r²SCAN gives cubic Sc4Ge3 (scandium germanide) (space group I-43d) a volume of 20.1 Å³ per atom. r²SCAN predicts that rhombohedral BaGeF6 (space group R-3m) has an elongation of the equilibrium shape of 1.75, a flatness of the equilibrium shape of 1, a share of the equilibrium shape on its main form of face of 72 %, a mean surface energy of the equilibrium shape of 0.37 J/m², a formation energy of a 5 nm particle of -3.327 eV per atom and a sphericity of the equilibrium shape of 0.87. r²SCAN gives a dilute Ni solute in PtGe2 (space group Pnnm) a heat of solution of Ni of -0.21 eV, a heat of solution of Ni at saturation of 0.32 eV, a change of volume by one atom of Ni of -6.1 Å³ and a binding energy of Ni with a vacancy of 0.04 eV. r²SCAN predicts that Zn16O15Se (space group Cm) has a density of 5.76 g/cm³, an energy above competing phases of 35 meV/atom and a cohesive energy of 3.70 eV/atom. r²SCAN predicts that rhombohedral AlGeTe (space group R-3m) has a magnetic moment of 0.00 μB per atom. r²SCAN predicts that the (100) sulvanite-type Cu3VTe4 surface (space group P-43m) has an ionization energy of 4.40 eV. r2SCAN+rVV10 gives PbBi2Nb2O9 (space group I4/mmm) a formation energy of -2.20 eV per atom. r²SCAN gives orthorhombic HfTi4N6 (hafnium titanium nitride) (space group Cmcm) a volume of 10.0 Å³ per atom.